Within r2SCAN, Sc8Au6InSn in C2/m is found to have an energy of formation of -0.80 eV per atom.

Within WC, a (001)-oriented film of Nb₂Co₇ (roughly 12 angstroms thick) is found to have a density of states within about 0.2 eV of the Fermi level of 1.343 states/eV per atom, a spin polarisation near the Fermi level of -46.94 % and a largest spin moment on one atom of 1.468 μB.

Within rMS-RPBEl, Y substituting for Au in A15 V3Au in Pm-3n (1 in 8) (remark: doubtful: it includes the strain energy of another functional's geometry) is found to have a substitution energy of 3.29 eV.

Within optB88-vdW, a (11-20) film of MgSc2Au4In (about 12 Å thick ({110} on the underlying cubic axes), with Al for the outermost In) is found to have a work function of 4.28 eV.

Within SOGGA, the (10-10) surface of Y3NiGa3Sn2 in P-62m (18.7 Å film) is found to have a work function of 3.40 eV.

Within HSEsol, the (100) facet of MgNiO₃ in Pnma (5.1 Å thick film) (remark: doubtful: this k-mesh is coarse for a metal) is found to have an electron affinity of 5.77 eV.

CrTi2Te4 in C2/m was studied in PBEsol, where its lattice constant a equals 14.09 Å, its lattice constant b equals 3.754 Å, its lattice constant c equals 6.743 Å, its density equals 6.895 g/cm³, its mean distance to the nearest neighbour equals 2.697 Å and its β of the conventional cell equals 117.3 °.

Ca on the Mg site (Ca(Mg)) (site 2 of 2) in ordered MgSn₀.₅Si₀.₅As₂ in I4̄ (1 out of 10) was studied in r2SCAN, where its lattice constant a equals 6.063 Å, its lattice constant c equals 11.24 Å, its mean distance from the doped site to its 4 nearest neighbours equals 2.838 Å and its change in volume per atom equals 1.334 %.